Simulation summary

A substitutional Re impurity at the Mg site (Re_Mg) in MgO (magnesium oxide) in Fm-3m (N↑ − N↓ equivalent to 3 μB at q = +2 and 2 μB at q = +1) was studied in HSE06 (remark: such energies were too low in their lab check), where its E_em for electron capture at q = +2 (vertical, if radiative) equals 1.70 eV, its vertical optical transition energy for electron ionization at q = +1 equals 4.13 eV, its vertical PL energy, valence band hole captured by the defect at q = +1 equals 2.41 eV and its vertical photoionisation energy for hole release from charge state +2 equals 4.84 eV.

Within HSE06, a substitutional As impurity at the Al site (As_Al) in α-alumina (N↑ − N↓ equivalent to 1 μB at q = -1 and 0 μB at q = -2) (remark: such energies were too low in their lab check) is found to have an E_em for electron capture at q = -1 (vertical, if radiative) of 0.22 eV, a vertical optical transition energy for electron ionization at q = -2 of 3.44 eV, a vertical PL energy, valence band hole captured by the defect at q = -2 of 4.68 eV and a vertical photoionisation energy for hole release from charge state -1 of 7.89 eV.

A substitutional Au impurity at the Al site (Au_Al) in wurtzite aluminum nitride (N↑ − N↓ equivalent to 3 μB at q = +1 and 2 μB at q = 0) was studied in DD-r²SCAN (remark: such values missed their lab check), where its E_em for electron capture at q = +1 (vertical, if radiative) equals 4.44 eV, its vertical optical transition energy for electron ionization at q = 0 equals 5.55 eV, its vertical PL energy, valence band hole captured by the defect at q = 0 equals 1.10 eV and its vertical photoionisation energy for hole release from charge state +1 equals 2.21 eV.

Within HSE06, a substitutional As impurity at the O site (As_O) in monoclinic zirconia in P2_1/c (O site, CN = 3 (Zr), d_avg = 2.09 Å, M = 1 μB (q = +2), 0 μB (q = +1)) (remark: it has rearranged away from the named sites; one charge is never the lowest (negative U); the host also self-traps holes; such energies were too low in their lab check) is found to have a vertical PL energy, valence band hole captured by the defect at q = +1 of 1.71 eV and a vertical photoionisation energy for hole release from charge state +2 of 3.66 eV.

A La-site vacancy (V_La) in rhombohedral lanthanum aluminate (N↑ − N↓ equivalent to 1 μB at q = -2 and 0 μB at q = -3) was studied in DD-r²SCAN (remark: such values missed their lab check), where its E_em for electron capture at q = -2 (vertical, if radiative) equals 3.58 eV and its vertical photoionisation energy for hole release from charge state -2 equals 2.66 eV.

Within HSE06, Ba on Hf's site next to F on O's site in monoclinic HfO2 in P21/c (on the O site with 3 Hf neighbours at a mean 2.08 Å, net spin 1 μB at charge +2 and 0 μB at charge +1) (remark: such energies were too low in their lab check) is found to have an E_em for electron capture at q = +2 (vertical, if radiative) of 3.67 eV.

Within HSE06, an Al–O defect pair (Al_Si–O_i) in silicon-I (N↑ − N↓ equivalent to 1 μB at q = 0 and 0 μB at q = -1) (remark: one charge is never the lowest (negative U); such energies were too low in their lab check) is found to have an E_em for electron capture at q = 0 (vertical, if radiative) of 0.68 eV and a vertical photoionisation energy for hole release from charge state 0 of 0.46 eV.

Within HSE06, a Mg–P defect pair (Mg_Si–P_C) in 4H-silicon carbide (on the quasi-cubic site of C and the quasi-cubic site of Si, net spin 3 μB at charge +2 and 2 μB at charge +1) (remark: the spin is unsure; such energies were too low in their lab check) is found to have an E_em for electron capture at q = +2 (vertical, if radiative) of 2.69 eV and a vertical photoionisation energy for hole release from charge state +2 of 0.45 eV.

Within HISS, Pd on C's site in C in Fd-3m (net spin 0 μB at charge +2 and 1 μB at charge +1) (remark: such values missed their lab check) is found to have an E_em for electron capture at q = +2 (vertical, if radiative) of 4.59 eV, a vertical optical transition energy for electron ionization at q = +1 of 5.21 eV, a vertical PL energy, valence band hole captured by the defect at q = +1 of 0.81 eV and a vertical photoionisation energy for hole release from charge state +2 of 1.43 eV.

A substitutional Re impurity at the Ti site (Re_Ti) in rutile titanium dioxide in P4_2/mnm (N↑ − N↓ equivalent to 0 μB at q = +3 and 1 μB at q = +2) was studied in DD-r²SCAN (remark: depends on the cell's size; the host also self-traps holes; such values missed their lab check), where its vertical PL energy, valence band hole captured by the defect at q = +2 equals 0.90 eV and its vertical photoionisation energy for hole release from charge state +3 equals 2.85 eV.

Within HISS, a substitutional Re impurity at the Ti site (Re_Ti) in tetragonal strontium titanate in I4/mcm (N↑ − N↓ equivalent to 1 μB at q = +2 and 2 μB at q = +1) (remark: depends on the cell's size; may include a distortion of the host itself; such values missed their lab check) is found to have an E_em for electron capture at q = +2 (vertical, if radiative) of 0.40 eV, a vertical optical transition energy for electron ionization at q = +1 of 2.52 eV, a vertical PL energy, valence band hole captured by the defect at q = +1 of 1.54 eV and a vertical photoionisation energy for hole release from charge state +2 of 3.65 eV.

Within HISS, Zn on Ga's site next to a vacancy of Ga in wurtzite GaN in P63mc (net spin 2 μB at charge 0 and 3 μB at charge -1, in a metastable form at charge 0) (remark: the same atoms are lower as another defect; may be a broken-symmetry spin state; the spin is unsure; such values missed their lab check) is found to have an E_em for electron capture at q = 0 (vertical, if radiative) of 1.80 eV, a vertical optical transition energy for electron ionization at q = -1 of 3.17 eV, a vertical PL energy, valence band hole captured by the defect at q = -1 of 0.89 eV and a vertical photoionisation energy for hole release from charge state 0 of 2.26 eV.

Within DD-r²SCAN, a N–H defect pair (N_O–H_i) in beta-gallium oxide in C2/m (O site, CN = 3 (Ga), d_avg = 1.87 Å, M = 1 μB (q = +1), 0 μB (q = 0), metastable at q = 0) (remark: one charge is never the lowest (negative U); such values missed their lab check) is found to have an E_em for electron capture at q = +1 (vertical, if radiative) of 0.89 eV and a vertical optical transition energy for electron ionization at q = 0 of 3.21 eV.

A substitutional Co impurity at the Sn site (Co_Sn) in rutile tin dioxide (N↑ − N↓ equivalent to 3 μB at q = 0 and 4 μB at q = -1, higher-lying local minimum at q = 0) was studied in DD-r²SCAN (remark: such values missed their lab check), where its E_em for electron capture at q = 0 (vertical, if radiative) equals 2.10 eV, its vertical optical transition energy for electron ionization at q = -1 equals 3.70 eV, its vertical PL energy, valence band hole captured by the defect at q = -1 equals 0.29 eV and its vertical photoionisation energy for hole release from charge state 0 equals 1.89 eV.

C on O's site next to P on Si's site in α-quartz SiO2 in P3221 (net spin 1 μB at charge 0 and 0 μB at charge -1) was studied in HSE06 (remark: such energies were too low in their lab check), where its E_em for electron capture at q = 0 (vertical, if radiative) equals 1.52 eV, its vertical optical transition energy for electron ionization at q = -1 equals 4.00 eV, its vertical PL energy, valence band hole captured by the defect at q = -1 equals 3.82 eV and its vertical photoionisation energy for hole release from charge state 0 equals 6.30 eV.

Pd on In's site in bixbyite In2O3 in Ia-3 (on the In site with 6 O neighbours at a mean 2.18 Å, net spin 0 μB at charge +1 and 1 μB at charge 0) was studied in HSE06 (remark: the host also self-traps holes; such energies were too low in their lab check), where its vertical PL energy, valence band hole captured by the defect at q = 0 equals 1.07 eV.